Computed values

When Ti-site co-substituted SrTiO3 perovskite (1 In + 1 Ta, 4-f.u. cell) (lowest arrangement found, stress-free, space group P1, pseudocubic axes a ≤ b ≤ c) is calculated with PBEsol on r2SCAN+rVV10 geometries (remark: not checked against measurements), the average Born effective charge of In along the a axis is 3.92 e, the mean In BEC along b is 3.92 e, the site-averaged BEC of In along c is 4.20 e, the average Born effective charge of Ta along the a axis is 6.56 e, the mean Ta BEC along b is 6.56 e and the site-averaged BEC of Ta along c is 7.83 e.
When perovskite SrTiO3 with 1 In substituting for Ti and 1 H interstitial per 8 formula units (lowest arrangement found, stress-free, space group P1, pseudocubic axes a ≤ b ≤ c) is calculated with PBEsol on r2SCAN+rVV10 geometries (remark: not checked against measurements), the average Born effective charge of In along the a axis is 4.10 e, the mean In BEC along b is 3.97 e, the site-averaged BEC of In along c is 4.14 e, the average Born effective charge of O along the a axis is -2.99 e, the mean O BEC along b is -2.83 e and the site-averaged BEC of O along c is -2.79 e.
We ran PBEsol on r2SCAN+rVV10 geometries on rutile-structured TiO2 with Ti-site co-substitution of 2 In and 1 Mo per 8-f.u. supercell (lowest arrangement found, stress-free, space group Imm2, the ideal rutile cell's axes a ≤ b) (remark: not checked against measurements) and found that its average Born effective charge of In along the a axis is 4.08 e, its mean In BEC along b is 4.08 e, its site-averaged BEC of In along c is 4.00 e, its average Born effective charge of O along the a axis is -2.55 e, its mean O BEC along b is -2.55 e and its site-averaged BEC of O along c is -2.91 e.